First-principles data

MACE-MPA-0 (machine-learned potential) run on Zr2P2O in C2/m finished: K_0 = 78 GPa
PBEsol run on orthorhombic Hg3S2Se in Pmn21 finished: K_0 = 57 GPa
PET-OMat-S (machine-learned potential) run on BaHfAs2 in R-3m finished: K_0 = 65 GPa
MACE-MPA-0 (machine-learned potential) run on triclinic ZrTiV2O8 in P1 finished: K_0 = 152 GPa